Computed values

Formula & Space group & Case & Method & Remark & Result \\
\hline
NaYAs2O7 & C2 & - & SevenNet-l3i5 (machine-learned potential) & without LO-TO splitting & ω$_{max}$(Γ) 868 cm-1 \\
ordered CsSnBr$_{2}$Cl$_{0.5}$I$_{0.5}$ & Amm2 & - & SevenNet-l3i5 (machine-learned potential) & - & formation energy -1.31 eV/atom \\
LuSbI$_{6}$ & C2 & - & r2SCAN+D3(BJ) & - & lowest zone-centre optic mode frequency (negative when imaginary) 36.43 cm-1 \\
AlZn$_2$KO$_4$ & I$\bar{4}$2m, tetragonal & - & MACE-MPA-0 (machine-learned potential) & - & lowest zone-centre optic mode frequency (negative when imaginary) 131.3 cm-1 \\
Pt$_2$RhSc & P4/mmm & +1% axial strain in the [100] direction & hybrid DFT (HSE06) & - & theoretical band gap E$_{g}$ 0.00 eV \\
InSbSeTe2 & C2/m & - & HSE06+D3(BJ) & - & cell volume per atom 28.3 Å³/atom \\
MgBeCu$_{2}$F$_{8}$ & P$\bar{1}$ & - & MS2 & - & magnetic moment per atom 0.17 μB per atom \\
AuNiIn & F$\bar{4}$3m & - & DFT (PBEsol) & - & cell volume per atom 18.9 Å³/atom \\
LaCr2Si2C & P4/mmm & - & hybrid DFT (HSE06) & - & cell volume per atom 14.2 Å³/atom \\
Ta$_{2}$GeC & P6$_{3}$/mmc & - & r2SCAN+SOC & - & D(E) averaged from about 0.2 eV below to about 0.2 eV above E$_{F}$ 0.274 states/eV per atom \\
IrRhZnGa & F$\bar{4}$3m & (110) in-plane biaxial strain of -1.5% & DFT (r2SCAN) & without LO-TO splitting & ω$_{max}$(Γ) 240 cm-1 \\
Sr2NiCu & R3m & - & hybrid DFT (HSE06) & doubtful: it includes the strain energy of another functional's geometry & formation energy -0.03 eV/atom \\
ordered Zr$_{0.5}$Ti$_{0.5}$Co$_{3}$Al$_{2}$ & I4/mmm & - & PBEsol+SOC & - & magnetic moment per atom 0.17 μB per atom \\
WAl$_{5}$ & R32 & +2.4% [1$\bar{1}$00] uniaxial strain & hybrid DFT (HSE06) & - & theoretical band gap E$_{g}$ 0.00 eV \\
ordered Nb$_{0.75}$Ta$_{0.25}$ & Fm$\bar{3}$m & - & SOGGA & - & bulk modulus B 192 GPa \\
Pt$_{2}$AgGa$_{2}$ & P$\bar{3}$m1 & - & HISS & - & cell volume per atom 17.1 Å³/atom \\
ordered ZrZnGa$_{0.5}$Al$_{0.5}$ & P$\bar{6}$m2 & - & PET-OMAD-S (machine-learned potential) & - & formation energy -0.49 eV/atom \\
TiPt4Al3 & I4/mmm & - & DFT (r2SCAN) & - & volumetric mass density 12.75 g/cm³; mean nearest-neighbour distance 2.687 Å; length of lattice vector a 4.584 Å; c 11.27 Å; ⟨d⟩ from the Pt site to its 14 NNs 2.866 Å \\
TaWCo4 & Cmmm & on the lattice of TaWMo4 & AM05 & - & D(E) averaged from about 0.2 eV below to about 0.2 eV above E$_{F}$ 1.338 states/eV per atom; spin polarization near the Fermi level -48.46 %; maximum site-projected spin moment 0.950 Bohr magnetons \\
LuMoO4Cl & P-1 & - & optPBE-vdW & - & cell volume per atom 17.2 Å³/atom \\
ordered AlP$_{0.5}$As$_{0.25}$Sb$_{0.25}$ & Pmm2 & external pressure of 1 GPa & DFT (r2SCAN) & - & lowest zone-centre optic mode frequency (negative when imaginary) 75.45 cm-1; average lattice thermal conductivity at 300 K 39.90 W m-1 K-1; orientation-averaged phonon thermal conductivity at 300 K for isotopically pure material 40.58 W m-1 K-1 \\
HfSi$_{3}$C$_{4}$ & P$\bar{4}$m2 & - & GLLB-SC & - & CBM effective mass 0.38 m₀ \\
TiZr$_{2}$MoN$_{4}$ & P3m1 & - & MS-B86bl & - & theoretical band gap E$_{g}$ 0.00 eV \\
NbCo$_{2}$Cu & Fm$\bar{3}$m & (001) in-plane biaxial strain of -0.75% & DFT (r2SCAN) & - & D(E) averaged from about 0.2 eV below to about 0.2 eV above E$_{F}$ 0.331 states/eV per atom; ⟨v$_{F}$⟩ 3.441 10⁵ m/s; elastic strain energy 0.422 meV atom⁻¹; avg. in-plane stress (+ = tension) -0.717 GPa \\
PbPO2Br & I4mm & - & DFT (PBEsol) & - & CBM effective mass 0.53 m₀ \\
BaZrAs$_{2}$O$_{8}$ & P$\bar{3}$ & - & rMS-RPBEl & - & CBM effective mass 0.70 m₀ \\
ordered Mg$_{0.25}$Cd$_{0.25}$Zn$_{0.5}$O & Cmmm & +0.75% shear deformation between [010] and [001] & DFT (PBEsol) & without LO-TO splitting & ω$_{max}$(Γ) 541 cm-1 \\
NaCaBi & F$\bar{4}$3m & - & PET-OMat-S (machine-learned potential) & without LO-TO splitting & ω$_{max}$(Γ) 153 cm-1 \\
ordered Sn$_{0.4}$Si$_{0.6}$ & Imm2 & external pressure of 3 GPa & DFT (PBEsol) & - & cell volume per atom 24.3 Å³/atom \\
RbAuC2 & P4/mmm & -4.5% uniaxial strain along [001], other dimensions held & hybrid DFT (HSE06) & - & theoretical band gap E$_{g}$ 2.53 eV \\
gallium orthoniobate & I$\bar{4}$ & - & hybrid DFT (HSE06) & - & theoretical band gap E$_{g}$ 6.57 eV \\
LiBaSb & P6$_{3}$/mmc & - & DFT (PBEsol) & without LO-TO splitting & ω$_{max}$(Γ) 334 cm-1 \\